DFT-PBEsol run on Co2ZrSi2 [I4/mmm], (100) surface, 7.4 Å film finished: vacuum work function = 4.58 eV
PW91 run on (010)-oriented orthorhombic BaPb surface [Cmcm, No. 63], 6.5 Å film finished: vacuum work function = 2.04 eV